| compound | symmetry | case | theory | average DOS within approximately ±0.2 eV of the Fermi level [states/eV per atom] |
|---|---|---|---|---|
| IrNi$_{3}$CuAl$_{5}$ | P4mm | (110)-oriented surface, slab thickness = 6.2 Å | DFT (LDA) | 0.466 |